Computed values

We ran DFT (r2SCAN) on a (001)-oriented surface of nickel germanide Ni₁₉Ge₁₂ in #5 (outermost layer NiGe₃, subsurface 3 Ni) and found that its E_vac − EF is 4.49 eV.

We ran DFT (r2SCAN) on a (011̄2)-oriented surface of Dy-Au-Al compound DyAu₃Al₇ in #167 (outermost layer Al, subsurface Al and AuAl) and found that its E_vac − EF is 3.99 eV.

We ran DFT (r2SCAN) on a (103)-oriented surface of barium scandium oxide Ba₄Sc₃O₁₀ in #139 (outermost layer O, subsurface ScO and O) and found that its E_vac − EF is 5.22 eV.

We ran DFT (r2SCAN) on a (0001)-oriented surface of hafnium titanium nickel antimonide Hf₃Ti₃NiSb₂ in #189 (outermost layer Ti₃Sb₂, subsurface Hf₃Ni) and found that its E_vac − EF is 4.08 eV.

When a (101)-oriented surface of yttrium tantalum nitride Y₄TaN₅ in #79 (outermost layer half a plane of N, subsurface Y) is calculated with DFT (r2SCAN), the E_vac − EF is 2.60 eV.

When a (112̄0)-oriented surface of Yb-Pd-Pb compound YbPdPb in #189 (outermost layer Pd (out of 3 Pd), subsurface 2 Pb) is calculated with DFT (r2SCAN), the E_vac − EF is 4.24 eV.

We ran r2SCAN+rVV10 on a (0001)-oriented surface of bismuth selenide Bi₂Se in #164 (outermost layer Bi, subsurface Bi and Se) and found that its E_vac − EF is 4.53 eV.

When the (110) surface of BeZnSn2As4 in I-42m (ending in half a plane of As over BeZnAs2) is calculated with DFT (r2SCAN), the E_vac − EF is 4.92 eV.

We ran DFT (r2SCAN) on a (001)-oriented surface of lanthanum nickel boride La₂Ni₅B₄ in #12 (outermost layer Ni, subsurface La) and found that its E_vac − EF is 3.04 eV.

We ran DFT (r2SCAN) on a (111)-oriented surface of La-Cu-In compound LaCu₂In in #225 (outermost layer La, subsurface Cu) and found that its E_vac − EF is 2.07 eV.

When a (100)-oriented surface of Rh-In compound RhIn₂ in #123 (outermost layer In, subsurface RhIn) is calculated with DFT (r2SCAN), the E_vac − EF is 4.33 eV.

When the (001) surface of MnAu in P4/mmm (ending in Au over Mn) is calculated with DFT (r2SCAN), the E_vac − EF is 4.76 eV.

When a (110)-oriented surface of calcium copper oxide CaCu₃O₄ in #223 (outermost layer half a plane of CuO₂, subsurface Cu) is calculated with DFT (r2SCAN), the E_vac − EF is 5.63 eV.

When a (0001)-oriented surface of yttrium nickel phosphide YNiP in #194 (outermost layer NiP, subsurface Y) is calculated with DFT (r2SCAN), the E_vac − EF is 5.11 eV.

When a (110)-oriented surface of cobalt cadmium nitride Co₃CdN in #221 (outermost layer 2 Co, subsurface CoCdN) is calculated with DFT (r2SCAN), the E_vac − EF is 4.22 eV.

When a (001)-oriented surface of strontium germanide Sr₅Ge₃ in #140 (outermost layer 2 Sr, subsurface SrGe₂) is calculated with DFT (r2SCAN), the E_vac − EF is 2.87 eV.

We ran DFT (r2SCAN) on a (010)-oriented surface of lanthanum silver fluoride LaAg₂F₆ in #12 (outermost layer LaAg₂F₆, subsurface LaAg₂F₆) and found that its E_vac − EF is 6.05 eV.

When a (001)-oriented surface of Ca-Pt-Ga compound Ca₂Pt₂Ga in #15 (outermost layer half a plane of Ga, subsurface Ca) is calculated with DFT (r2SCAN), the E_vac − EF is 3.08 eV.

We ran DFT (r2SCAN) on the (111) surface of BaRh2 in Fd-3m (ending in Ba over 3 Rh) and found that its E_vac − EF is 1.56 eV.

When a (101̄2)-oriented surface of Ti-Pt-Al compound TiPtAl in #194 (outermost layer PtAl, subsurface 2 Ti) is calculated with DFT (r2SCAN), the E_vac − EF is 4.35 eV.

When a (011)-oriented surface of Ca-Au-Zn compound Ca₂AuZn in #38 (outermost layer half a plane of Ca, subsurface Ca and Au) is calculated with DFT (r2SCAN), the E_vac − EF is 2.76 eV.

When a (011)-oriented surface of palladium uranium sulfide PdU₂S₄ in #43 (outermost layer S, subsurface S and U) is calculated with DFT (r2SCAN), the E_vac − EF is 4.93 eV.

We ran DFT (r2SCAN) on a (011̄2)-oriented surface of barium molybdenum sulfide BaMo₆S₈ in #148 (outermost layer half a plane of S, subsurface Mo) and found that its E_vac − EF is 4.98 eV.

We ran DFT (r2SCAN) on a (001)-oriented surface of Ti-V-Rh compound Ti₄VRh₃ in #139 (outermost layer half a plane of Rh, subsurface 2 Ti) and found that its E_vac − EF is 3.73 eV.

We ran DFT (r2SCAN) on the (0001) surface of Zr5CuBi3 in P63/mcm (ending in ZrCu (out of Zr2Cu) over Zr3Bi3) and found that its E_vac − EF is 3.41 eV.

We ran DFT (r2SCAN) on the (10-10) surface of InTaSe2 in P-6m2 (ending in InSe2 over Ta) and found that its E_vac − EF is 5.18 eV.

We ran DFT (r2SCAN) on the (10-10) surface of SmCuSi in P63/mmc (ending in CuSi over CuSi) and found that its E_vac − EF is 4.62 eV.

We ran DFT (r2SCAN) on a (110)-oriented surface of Cu3Au-type InZr₃ (outermost layer ZrIn, subsurface 2 Zr) and found that its E_vac − EF is 3.69 eV.

We ran DFT (r2SCAN) on a (001)-oriented surface of anti-ThCr2Si2-type BiGd₂O₂ (outermost layer Bi, subsurface Gd) and found that its E_vac − EF is 5.01 eV.

We ran DFT (r2SCAN) on a (010)-oriented surface of yttrium cobalt silicide YCoSi₂ in #63 (outermost layer Si, subsurface Y) and found that its E_vac − EF is 4.77 eV.

We ran DFT (r2SCAN) on the (111) surface of HfRh3B in Pm-3m (ending in half a plane of B over HfRh3) and found that its E_vac − EF is 5.04 eV.

When a (0001)-oriented surface of nickel gallium vanadium selenide NiGaV₃Se₈ in #160 (outermost layer Ga, subsurface Se) is calculated with DFT (r2SCAN), the E_vac − EF is 5.48 eV.